Computed values

| Crystal | Space group | System | Method | Remark | Result |
|---|---|---|---|---|---|
| C12H16CaK2N12O16 | C2/m | O monovacancy (V(O)), 4h site at (0, 0.39, 0.5), in equilibrium with the host's decomposition products | r2SCAN+rVV10 with HSE06 band edges | further charges may be stable | energy of formation for net charge +2 with the electron chemical potential at the VBM -0.61 eV; energy of formation for net charge +1 with the electron chemical potential at the VBM 0.55 eV; energy of formation for net charge 0 with the electron chemical potential at the VBM 2.03 eV; energy of formation for net charge -1 with the electron chemical potential at the VBM 7.62 eV |
| V2C | Pbcn | (010) facet, outermost layer V2C, subsurface V2C | r²SCAN | - | WF 3.67 eV |